We ran DFT-PBEsol on HfTiNbGe in P4mm and found that its formation energy per atom is -0.40 eV atom⁻¹.